DFT results

Q: What does DFT (PBEsol) give for HfNbTi2Si4 (#47) (-0.75% biaxial strain in the (100) plane)?
A: The cell parameter a is 3.649 Å, the lattice constant b is 4.422 Å, the lattice parameter c is 7.515 Å, the calculated density is 6.565 g/cc, the avg. NN distance r_NN is 2.592 Å and the shortest Hf–neighbor distance in the first coordination shell is 2.683 Å.